r²SCAN gives the (010) Cu2GeS2Se surface (Imm2, orthorhombic) (11.2 Å film) a mean distance to the closest neighbouring atom of 2.240 angstrom, a film thickness measured between the outermost atomic centers of 9.520 angstrom and a shortest nearest-neighbor distance of 2.199 angstrom. PBEsol gives the (11-20) facet of yttrium manganese carbide (YMnC2) (P63/mmc, hexagonal) (6.7 Å film) a mean distance to the closest neighbouring atom of 1.840 angstrom, a film thickness measured between the outermost atomic centers of 5.115 angstrom and a shortest nearest-neighbor distance of 1.397 angstrom. r²SCAN gives the (001) Pd2AsSe surface (P21/c, monoclinic) (8.5 Å film) a mean distance to the closest neighbouring atom of 2.464 angstrom, a film thickness measured between the outermost atomic centers of 8.357 angstrom and a shortest nearest-neighbor distance of 2.427 angstrom. r²SCAN gives the (11-20) facet of BaCuZn2 intermetallic (R-3m, rhombohedral) (8.5 Å film) a mean distance to the closest neighbouring atom of 2.694 angstrom, a film thickness measured between the outermost atomic centers of 7.423 angstrom and a shortest nearest-neighbor distance of 2.442 angstrom. HSE06 predicts that the (010) surface of Ga3Al2N2P3 (Cm) (7.1 Å film) has a mean distance to the closest neighbouring atom of 2.008 angstrom, a film thickness measured between the outermost atomic centers of 6.235 angstrom and a shortest nearest-neighbor distance of 1.803 angstrom. r²SCAN gives the (100) facet of strontium nickel silicide (SrNi2Si) (Pmmn, orthorhombic) (7.9 Å film) a mean distance to the closest neighbouring atom of 2.451 angstrom, a film thickness measured between the outermost atomic centers of 6.622 angstrom and a shortest nearest-neighbor distance of 2.251 angstrom. HSE06 predicts that the (11-20) facet of strontium vanadium zinc fluoride (SrVZnF6) (P312, trigonal) (10.8 Å film) has a mean distance to the closest neighbouring atom of 2.058 angstrom, a film thickness measured between the outermost atomic centers of 9.969 angstrom and a shortest nearest-neighbor distance of 1.908 angstrom. r²SCAN gives the (010) facet of Sc3NiZn2 intermetallic (Cmmm, orthorhombic) (20.6 Å film) a mean distance to the closest neighbouring atom of 2.749 angstrom, a film thickness measured between the outermost atomic centers of 18.29 angstrom and a shortest nearest-neighbor distance of 2.596 angstrom. r²SCAN predicts that the (11-20) lead monosulfide surface (P63/mmc, hexagonal) (4.1 Å film) has a mean distance to the closest neighbouring atom of 2.721 angstrom, a film thickness measured between the outermost atomic centers of 1.687 angstrom and a shortest nearest-neighbor distance of 2.721 angstrom. r²SCAN gives the (101) facet of Ti5Co3Al2 intermetallic (P4/mmm, tetragonal) (11.3 Å film) (remark: doubtful) a mean distance to the closest neighbouring atom of 2.574 angstrom, a film thickness measured between the outermost atomic centers of 11.05 angstrom and a shortest nearest-neighbor distance of 2.408 angstrom. r²SCAN predicts that the (001) facet of Ti2Pt3 intermetallic (Cmcm, orthorhombic) (4.6 Å film) has a mean distance to the closest neighbouring atom of 2.518 angstrom, a film thickness measured between the outermost atomic centers of 2.327 angstrom and a shortest nearest-neighbor distance of 2.500 angstrom. r²SCAN gives the (010) facet of tantalum niobium germanide (Ta4NbGe3) (I4/mcm, tetragonal) (10.1 Å film) a mean distance to the closest neighbouring atom of 2.627 angstrom, a film thickness measured between the outermost atomic centers of 9.086 angstrom and a shortest nearest-neighbor distance of 2.568 angstrom. r²SCAN predicts that the (100) facet of HfTaAg intermetallic (P4/nmm, tetragonal) (13.5 Å film) has a mean distance to the closest neighbouring atom of 2.819 angstrom, a film thickness measured between the outermost atomic centers of 12.06 angstrom and a shortest nearest-neighbor distance of 2.713 angstrom. HSE06 gives the (11-20) Mg2STe surface (R3m, rhombohedral) (10.6 Å film) a mean distance to the closest neighbouring atom of 2.494 angstrom, a film thickness measured between the outermost atomic centers of 9.433 angstrom and a shortest nearest-neighbor distance of 2.357 angstrom. r²SCAN gives the (11-20) InAsF6 surface (R-3, rhombohedral) (7.6 Å film) a mean distance to the closest neighbouring atom of 1.867 angstrom, a film thickness measured between the outermost atomic centers of 6.376 angstrom and a shortest nearest-neighbor distance of 1.718 angstrom. r²SCAN gives the (100) facet of CaMg5La2 intermetallic (I4/mmm, tetragonal) (9.9 Å film) a mean distance to the closest neighbouring atom of 3.214 angstrom, a film thickness measured between the outermost atomic centers of 8.612 angstrom and a shortest nearest-neighbor distance of 3.066 angstrom. r²SCAN predicts that the (001) facet of TiPd2 intermetallic (I4/mmm, tetragonal) (4.3 Å film) has a mean distance to the closest neighbouring atom of 2.716 angstrom, a film thickness measured between the outermost atomic centers of 2.913 angstrom and a shortest nearest-neighbor distance of 2.716 angstrom. PBEsol predicts that the (110) surface of TiNb2Mn3 (P4/mmm) (4.2 Å film) has a mean distance to the closest neighbouring atom of 2.442 angstrom, a film thickness measured between the outermost atomic centers of 2.314 angstrom and a shortest nearest-neighbor distance of 2.429 angstrom. r²SCAN predicts that the (101) facet of ScHf4Zn5 intermetallic (P4/mmm, tetragonal) (9.6 Å film) has a mean distance to the closest neighbouring atom of 2.796 angstrom, a film thickness measured between the outermost atomic centers of 8.864 angstrom and a shortest nearest-neighbor distance of 2.728 angstrom. r²SCAN predicts that the (110) facet of V2Pd3 intermetallic (I4/mmm, tetragonal) (3.8 Å film) has a mean distance to the closest neighbouring atom of 2.483 angstrom, a film thickness measured between the outermost atomic centers of 1.927 angstrom and a shortest nearest-neighbor distance of 2.417 angstrom. r²SCAN predicts that the (110) surface of TiMoSn (I4/mmm) (8.9 Å film) has a mean distance to the closest neighbouring atom of 2.714 angstrom, a film thickness measured between the outermost atomic centers of 7.090 angstrom and a shortest nearest-neighbor distance of 2.564 angstrom. PBEsol predicts that the (010) facet of Ru2AgCu3 intermetallic (Amm2, orthorhombic) (5.0 Å film) has a mean distance to the closest neighbouring atom of 2.385 angstrom, a film thickness measured between the outermost atomic centers of 5.178 angstrom and a shortest nearest-neighbor distance of 2.182 angstrom. r2SCAN+D3(BJ) gives a sheet of scandium orthotantalate (P2/m, monoclinic) (2 layers) a mean distance to the closest neighbouring atom of 2.004 angstrom, a geometric thickness (center to center of the outermost atoms) of 6.638 angstrom and an average interlayer spacing of 4.629 angstrom. r²SCAN predicts that the (10-10) magnesium monosulfide surface (P63mc, hexagonal) (6.9 Å film) has a mean distance to the closest neighbouring atom of 2.379 angstrom, a film thickness measured between the outermost atomic centers of 9.120 angstrom and a shortest nearest-neighbor distance of 2.349 angstrom. HSE06 gives the (010) cation-ordered orthorhombic zinc titanium nitride surface (9.7 Å film) a mean distance to the closest neighbouring atom of 1.902 angstrom, a film thickness measured between the outermost atomic centers of 8.187 angstrom and a shortest nearest-neighbor distance of 1.763 angstrom. r²SCAN gives the (110) facet of strontium antimonide (SrSb2) (P21/m, monoclinic) (9.5 Å film) a mean distance to the closest neighbouring atom of 2.993 angstrom, a film thickness measured between the outermost atomic centers of 8.515 angstrom and a shortest nearest-neighbor distance of 2.747 angstrom. PBEsol predicts that a (001) film of PtCu2 intermetallic (about 11 Å thick, with Fe for the outermost Cu) has a mean distance to the closest neighbouring atom of 2.582 angstrom, a geometric thickness (center to center of the outermost atoms) of 9.382 angstrom and a substituent–host nearest-neighbor distance in the film of 2.612 angstrom. r²SCAN predicts that the (110) half-Heusler ZrPdGe surface (8.6 Å film) has a mean distance to the closest neighbouring atom of 2.592 angstrom, a film thickness measured between the outermost atomic centers of 6.562 angstrom and a shortest nearest-neighbor distance of 2.557 angstrom. r²SCAN gives the (11-20) surface of Hf2AlN MAX phase (P63/mmc) (7.9 Å film) a mean distance to the closest neighbouring atom of 2.300 angstrom, a film thickness measured between the outermost atomic centers of 6.377 angstrom and a shortest nearest-neighbor distance of 2.082 angstrom. r²SCAN gives the (110) facet of copper zinc arsenide (CuZnAs) (F-43m, cubic) (6.1 Å film) a mean distance to the closest neighbouring atom of 2.407 angstrom, a film thickness measured between the outermost atomic centers of 4.453 angstrom and a shortest nearest-neighbor distance of 2.361 angstrom. r²SCAN predicts that the (100) Hf2Zr2CN surface (Cmmm, orthorhombic) (11.3 Å film) has a mean distance to the closest neighbouring atom of 2.235 angstrom, a film thickness measured between the outermost atomic centers of 10.39 angstrom and a shortest nearest-neighbor distance of 2.174 angstrom. HSE06 predicts that the (11-20) facet of beryllium zinc telluride (BeZnTe2) (P3m1, trigonal) (8.2 Å film) has a mean distance to the closest neighbouring atom of 2.450 angstrom, a film thickness measured between the outermost atomic centers of 6.904 angstrom and a shortest nearest-neighbor distance of 2.365 angstrom.